Computed values

## MoS2 (molybdenum disulfide), two-dimensional (2D) nanosheet
PBEsol results
theoretical bandgap: 1.8 eV

## NbWMo2S8 (No. 8), two-dimensional (2D) nanosheet, 2-layer slab
rev-vdW-DF2 results
theoretical bandgap: 0.0 eV

## GaAlAs2 (P3m1), (11-20) surface, 16.0 Å film
HSE06@PBE results
theoretical bandgap: 1.8 eV

## ZrO2 (zirconia), (100)-oriented film, thickness ≈ 10 Å, S substituted for the outermost O
HSE06@PBE results
theoretical bandgap: 2.5 eV